Computed values

Compound, Case, Functional, Shortest bond from adsorbate C to surface Mo [Å], Shortest bond from adsorbate N to surface Mo [Å], Largest change in C-C bond length on adsorption [Å], Largest change in C-N bond length on adsorption [Å], Largest change in C-H bond length on adsorption [Å]
aniline adsorbed on bare Mo(110), "coverage 0.89 per nm², intact", r2SCAN+rVV10, 2.20, 2.30, 0.076, 0.046, 0.021